DFT (r2SCAN) predicts that GaN (P63mc) with Al on 2.78% of the Ga sites (1.2×10²¹ cm⁻³) (periodic array of neutral dopants, at the undoped r2SCAN lattice, site symmetry 3m) (remark: not checked against measurements) has a mean radius R1 of the first coordination shell of Al of 1.895 Å, a minimum nearest-neighbour distance of Al of 1.893 Å, a largest first-shell Al–neighbor separation of 1.899 Å, a displacement of the Al atom from its ideal lattice site of 0.00 Å and an average first-shell distance around the replaced atom in the undoped lattice of 1.948 Å.
DFT (r2SCAN) predicts that Al:MgZnO2 (Pmc2₁) at [Al] = 6.6×10²⁰ cm⁻³, i.e. 3.12% of the Mg sites (ordered alloy, periodic array of neutral dopants, at the undoped r2SCAN lattice, site symmetry m) (remark: not checked against measurements) has a mean radius R1 of the first coordination shell of Al of 1.792 Å, a minimum nearest-neighbour distance of Al of 1.790 Å, a largest first-shell Al–neighbor separation of 1.794 Å, a displacement of the Al atom from its ideal lattice site of 0.02 Å and an average first-shell distance around the replaced atom in the undoped lattice of 1.964 Å.